{"formula": "clean TiN(100)", "case": "reaction Ru(tmm)(CO)3 → Ru(tmm)(CO)2* + CO* (Ru(tmm)(CO)3 = tricarbonyl(trimethylenemethane)ruthenium) at a full inhibitor layer of 1,3-dimethylimidazol-2-ylidene (bound by IMe → C5H7N2* + ½ H2; 3.4 per nm²), 1.78 nm² periodic slab, gas held at 10 Pa", "xc": "transition-state theory on r2SCAN+rVV10", "remark": "not checked against measurements; a product has no bond to the surface, and might desorb; an unconfirmed saddle; its electronic state is in doubt; with estimated vibrations", "log kb (base 10, backward reaction, s⁻¹) at 250 °C": 6.0}
{"formula": "W(110) (clean surface)", "case": "reaction [C6H5O]* + MoCl5 → Cl* + [C6H5O]MoCl4* at a full inhibitor layer of phenol (bound by phenol → C6H5O* + ½ H2; 2.7 per nm²), 1.48 nm² periodic slab, gas held at 10 Pa", "xc": "transition-state theory on r2SCAN+rVV10", "remark": "not checked against measurements; with estimated vibrations", "log kb (base 10, backward reaction, s⁻¹) at 400 °C": 1.3, "log10 γ (γ = reaction probability per collision) at 400 °C": 0.0}